* TiGeSi (space group C2/c): PBEsol lattice constant a 4.882 Å, lattice constant b 8.366 Å, lattice constant c 4.953 Å, density 5.604 g/cm³, mean distance to the nearest neighbour 2.565 Å, β of the conventional cell 119.5 °
* Zn$_3$Ga$_2$O$_6$ (space group R3m): PBE lattice constant a 3.239 Å, lattice constant c 42.12 Å, density 5.618 g/cm³, mean distance to the nearest neighbour 1.981 Å, shortest distance from Zn to its first shell of neighbours 1.992 Å, longest distance from Zn to its first shell of neighbours 1.999 Å
* InGaAlAs$_3$ (space group Imm2): PBE lattice constant a 4.158 Å, lattice constant b 4.164 Å, lattice constant c 17.68 Å, density 4.734 g/cm³, mean distance to the nearest neighbour 2.523 Å
* TiSi$_2$C$_3$ (space group P3m1), P = 20 GPa: PBEsol lattice constant a 2.712 Å, lattice constant c 9.151 Å, density 3.992 g/cm³, mean distance to the nearest neighbour 1.796 Å, shortest distance from C to its first shell of neighbours 1.519 Å, longest distance from C to its first shell of neighbours 1.632 Å